Calculated properties

At the r²SCAN level, In1 Sn1 Ti6 in Pm-3 shows a shear modulus of 63.4 GPa, a Young's modulus of 160 GPa, a Poisson ratio of 0.26, a density of 5.89 g/cm³, a hydrostatic bulk modulus of 112 GPa and a universal anisotropy index of 0.31.
At the r2SCAN+rVV10 level, I12 Np1 Se2 in R-3m shows a site moments (Np) of 3.17 μB.
According to r2SCAN+rVV10, Br6 Ir1 Tl1 in C2/m has a formation energy of -0.4 eV per atom.
At the r²SCAN level, Al1 Au2 Eu1 Ga1 in P4/nmm shows a nearest neighbours (Au–Ga) of 2.55 Å, a nearest neighbours (Au–Al) of 2.59 Å and a nearest neighbours (Eu–Ga) of 3.34 Å.
At the r²SCAN level, Co1 Ga2 Sm1 in Cmmm shows a formation energy of -0.5 eV per atom.
At the r²SCAN level, Cu2PtSe4 in Imma shows a colour CIELAB (L*) of 75, a colour CIELAB (a*) of -1, a colour CIELAB (b*) of 3 and a colour CIELAB (C*) of 3.
At the HSE06 level, BaBi2CoO2(PO4)2 in P21/c shows a sizes of the largest moments within atomic spheres (Co) of 2.65 μB.
According to r²SCAN, Hf1 Ru3 Ta2 in Cmmm has a mean Bader basin volume (Hf) of 12.4 Å³, a mean Bader basin volume (Ta) of 13.8 Å³ and a mean Bader basin volume (Ru) of 18.8 Å³.
At the r²SCAN level, Al7 Ga4 Mg3 in C2/m shows a colour CIELAB (L*) of 89, a colour CIELAB (a*) of -2, a colour CIELAB (b*) of -4 and a colour CIELAB (C*) of 5.
At the r2SCAN+rVV10 level, Al2 Mg1 Te4 in I-4 shows a hole mass (in the ab plane) of 1.0 m_e and a hole mass (along c) of 0.91 m_e.
According to r²SCAN, Ge1 Ir1 Mg2 in P6_3/mmc has a shear modulus of 64.8 GPa, a Young's modulus of 163 GPa, a Poisson ratio of 0.26, a density of 7.54 g/cm³, a hydrostatic bulk modulus of 105 GPa and a universal anisotropy index of 0.27.
At the r²SCAN level, ScFeGe3 in Pbcm shows a states at the Fermi level per eV per atom of its element (Sc 3d) of 0.62, a states at the Fermi level per eV per atom of its element (Fe 3d) of 0.69, a states at the Fermi level per eV per atom of its element (Ge 4s) of 0.027 and a states at the Fermi level per eV per atom of its element (Ge 4p) of 0.26.
At the r2SCAN+rVV10 level, Cs3 S6 Tm2 Y1 in C2/m shows a formation energy of -2.2 eV per atom.
At the HSE06 level, Rb6SnF12 in R-3 shows a sizes of the largest moments within atomic spheres (F) of 0.34 μB.
According to r²SCAN, Co2 La5 Zn2 in Cmce has a plasma frequency of 2.19 eV, a rms Fermi velocity of 2.68 ×10⁵ m/s, a resistivity times mean free path of 29.8 ×10⁻¹⁶ Ω m², a lowest plasma frequency of 2.12 eV, a highest plasma frequency of 2.24 eV and a resistivity times mean free path along best axis of 28.3 ×10⁻¹⁶ Ω m².
According to r2SCAN+rVV10, Au3 Fr1 Rb2 Sb2 in R-3m has a volume of 34 Å³ per atom.